Simulation summary

Compound; Symmetry; Case; Theory; Remark; Result
Cu(111) with an adatom; -; reaction Cu(hfac)(PMe3)* → Cu(hfac)(PMe3)(g) at the added Cu atom (originally bonded to 3 Cu), 1.37 nm² cell; RPBE//r2SCAN+rVV10; "not checked against measurements; a state may be metastable"; desorption energy of the etch product -0.40 eV
interstitial O in a-InGaZnO4 cooled at a rate of 3 K ps⁻¹; -; at a site where it rests at charge 0 as a peroxide ion, with O bonded to Zn at 1.97 Å, Ga at 2.11 Å, In at 2.29 Å, and O bonded to Zn at 2.08 Å, Zn at 2.14 Å; HSE06; "a learned potential made the glass; not checked against measurements, and a related check on crystals missed; a single hole may be bound too weakly; one site in one model; includes a lasting rearrangement of the glass"; effective correlation energy U -0.45 eV
aqueous [Sn(C2O4)(OH)4]²⁻; -; "octahedral, singlet, ligand bound by 2 carboxyl O; ligand, in any protonation state: oxalate"; B3LYP-D4/C-PCM with no outer waters; -; "bond length from Sn to the ligand's carboxyl O 2.192 Å; shortest bond length from Sn to hydroxide 2.047 Å; longest bond length from Sn to hydroxide 2.053 Å"
polar orthorhombic (Pca21) ZrO2 with Ba on 3.12% of the cation sites and compensating vacancies on 1.56% of the O sites; -; (111) thin film, in-plane biaxial strain -2%, one Zr31BaO63 quasirandom supercell, homogeneous ferroelectric switching along the Pbcm path in which O²⁻ penetrates the cation planes; r2SCAN+rVV10; not checked against measurements; "switching barrier 108.8 meV per formula unit; energy of the reversed state relative to the start, with the dopants left in place -5.6 meV per formula unit; spontaneous polarization (half the charge switched along c) 60.5 μC/cm²; spontaneous polarization (normal to the film) 36.1 μC/cm²"
an isolated pair of neutral Cd and In atoms; -; lowest electronic state found, relative to the separate atoms; scalar-relativistic PBE0; not checked against measurements; "interaction energy (0.8 Å apart) 658.8 eV; interaction energy (0.9 Å apart) 415.7 eV; interaction energy (1 Å apart) 270.2 eV; interaction energy (1.1 Å apart) 178.6 eV; interaction energy (1.2 Å apart) 116.8 eV; interaction energy (1.3 Å apart) 75.81 eV"
α-quartz SiO2; P3221; interstitial O next to interstitial O, charge +1, spin 1/2, about C2 symmetry, nucleus: Si with 4 O at 1.59 to 1.64 Å, 2.82 Å from the atom with the most spin, mean of 2 alike; HSE06; -; "net spin on the atom (in its Voronoi cell) 0.002 electrons; net p spin on the atom (in its PAW sphere) 0.001 electrons; net d spin on the atom (in its PAW sphere) 0.001 electrons"
isolated system of one neutral vanadium atom and one neutral iodine atom; -; lowest-energy electronic solution found, interaction potential in units of the bare nucleus–nucleus Coulomb energy; scalar-relativistic r2SCAN; not checked against measurements; "screening function (0.7 Å apart) 0.0254; screening function (0.8 Å apart) 0.0183; screening function (0.9 Å apart) 0.0136"
bare Mo(110); -; one impact of a neutral 15 eV Ar atom, incident along the normal, on a line that passes 0.87 Å from Mo at the top and 0.84 Å from Mo 2.1 Å below the top, slab at 0 K, depths below the host's highest atom, negative above it; r2SCAN molecular dynamics; one trajectory, not a mean; "kinetic energy of the slab (at 49.4 fs) 6.01 eV; kinetic energy of the slab (at 63.6 fs) 4.13 eV; kinetic energy of the slab (at 76.3 fs) 4.10 eV; kinetic energy of the slab (at 88.3 fs) 3.74 eV; kinetic energy of the slab (at 111.8 fs) 2.56 eV; kinetic energy of the slab (at 123.4 fs) 2.30 eV"
gaseous ReI6; -; -; PBE0-D3(BJ); a species has a lower, rearranged form; "shortest Re-I distance (centre to ligand) 2.580 Å; longest Re-I distance (centre to ligand) 2.893 Å; intrinsic atomic orbital charge on the central Re 0.66 e; Bader charge on the central Re 1.05 e"
reaction Ir(EtCp)* → Ir* + (EtCp)* on Al/Ir-terminated IrAl(110); -; -; optB88-vdW//rev-vdW-DF2; this method puts whole depositions too far uphill; reaction energy (each species adsorbed separately) 1.06 eV
rutile TiO2 with 4 Al for Ti and 4 Ta for Ti in 8 formula units; -; lowest arrangement found, stress-free, space group P-421m, the ideal rutile cell's axes a ≤ b; r2SCAN+rVV10; not checked against measurements; "lattice constant a 4.558 Å; lattice constant b 4.558 Å; lattice constant c 2.958 Å; volume per formula unit 30.73 Å³"
the reaction CH3OH* → CH2OH* + H* on Si-terminated tetragonal MoSi2(112); -; -; r2SCAN+rVV10//rev-vdW-DF2; not checked against measurements; reaction energy (each species adsorbed separately) -0.40 eV
clean Si(100)-p(2×2) surface with asymmetric dimers; -; "Cl atom (bonded to S, and to Si of the surface; one of 2 alike) of intact adsorbed SOCl2, 0.85 nm⁻² coverage"; r2SCAN ΔSCF on r2SCAN+rVV10 geometries; "not checked against measurements; at best metastable, as a reacted form is lower; a bond of the surface opens"; initial-state part of the Cl 2p3/2 shift (relative to Cl bonded to S in gaseous SOCl2) 0.35 eV
CH2CHCHCH(ads) → CH2CHCHC(ads) + H(ads) on the Ru(10-11) surface; -; -; rev-vdW-DF2; not checked against measurements; reaction energy (each species adsorbed separately) -0.67 eV
P42/nmc tetragonal modification of Hf0.5Zr0.5O2; -; lattice-matched to the polar phase's (011) plane under -2% biaxial strain, own minimum-energy orientation, cation disorder from a single Hf16Zr16O64 SQS; r2SCAN+rVV10; -; "effective coordination number of Hf 6.8; mean bond length of Hf 2.139 Å; effective coordination number of Zr 6.9; mean bond length of Zr 2.153 Å; effective coordination number of O 3.4; mean bond length of O 2.145 Å"
bare TiN(100) slab; -; "reaction [C5H4N]* + Ru(EtCp)(dmpd) → dmpd* + [C5H4N]Ru(EtCp)* (Ru(EtCp)(dmpd) = (2,4-dimethylpentadienyl)(ethylcyclopentadienyl)ruthenium) at a full inhibitor layer of pyridine (bound by pyridine → C5H4N* + ½ H2; 4.5 per nm²), 1.78 nm² supercell"; optB88-vdW//r2SCAN+rVV10; "not checked against measurements; from a constrained structure, not a true saddle"; "transition-state energy (relative to the separated reactants) 6.57 eV; activation barrier (from the adsorbed state) 7.36 eV"
TiO2:Al (rutile, 2 Al_Ti + 1 V_O in 16 f.u.); -; lowest-energy configuration found, (101) film coherently strained to MoO2, space group P1, ideal rutile axes; GGA-PBEsol; "the same calculation in PBEsol on the r2SCAN+rVV10 structure missed its lab check; the rutile cell can't hold a distortion that may lower it; for one orientation of the dopants"; "optical permittivity along a 5.52; optical permittivity along b 5.73; optical permittivity along c 7.23"
one Ir adatom on strained Rh(111) (εxx = εyy = +1.5%); -; -; RPBE; "the same calculation in r2SCAN+rVV10 missed its lab check on metal adatoms; functionals disagree on its spin"; adsorption energy from the free atom (negative if bound) -4.569 eV
atomic Cl adsorbed on hydroxylated monoclinic HfO2(-111), with 2.3 terminal OH and 2.3 bridging OH per nm²; -; adsorbate density 0.76 nm^-2; rev-vdW-DF2//r2SCAN+rVV10; not checked against measurements; "adsorption energy (negative if bound) -1.30 eV; adsorption energy (against half a free Cl2 molecule) 0.11 eV"
electron-induced loss of a singly charged fluorine cation from gas-phase HfF2(OH) leaving neutral HfF(OH) and 2 free electrons; -; -; ωB97M-V//ωB97X-D3(BJ); not checked against measurements; thermochemical threshold energy at 0 K 23.98 eV
F at the Cu/TaN coincidence phase boundary, (111) plane of Cu against the Ta-terminated (0001) plane of WC-type TaN; -; substitution at the most compressed Cu site, coverage one solute per 0.66 nm², 4 and 3 surface cells matched, relative rotation 30°, TaN strained -0.6% and -0.6%; r²SCAN; "not checked against measurements; an idealized interface, with no sites tried inside the TaN; the two sides sheared, so it depends on the coverage"; segregation energy from a substitutional site in bulk Cu (negative if bound) 0.09 eV
a-Al2O3 slab with 7.2 surface OH per nm²; -; reaction PH2(tBu) → PH(tBu)* + H* (PH2(tBu) = (tert-butyl)phosphine), 1.11 nm² supercell; HSE06-D3(BJ)//r2SCAN+rVV10; "not checked against measurements; one patch of a glass that a learned potential made; the slab has a lower form"; reaction energy (from the separated reactants to the adsorbed products) 1.26 eV
complexation reaction [Ge(OH)4] + C3H4O4 ⇌ [Ge(C3H3O4)(OH)3] + H2O in aqueous medium; -; ligand, in any protonation state: malonate; DLPNO-CCSD(T)/CBS//B3LYP-D4 plus ωB97M-V/SMD solvation with no outer waters; not checked against measurements, and ωB97M-V/SMD's mean absolute error on binding constants is 8.1 log units; log10 of the equilibrium constant at 25 °C -2.6
a-Si3N4 with 4.3 NH2/nm² and 4.3 NH/nm²; -; "HfCl4 adsorbed on a full inhibitor layer of acetic acid (bound by AcOH + NH2* → C2H3O2* + NH3; 4.3 per nm²), 1.16 nm² periodic slab, gas held at 10 Pa"; transition-state theory on ωB97M-V//r2SCAN+rVV10; "not checked against measurements; one patch of a glass that a learned potential made; the slab has a lower form; with estimated vibrations"; log10 of the equilibrium fractional coverage by the intact molecule, ignoring reactions (250 °C) 0.0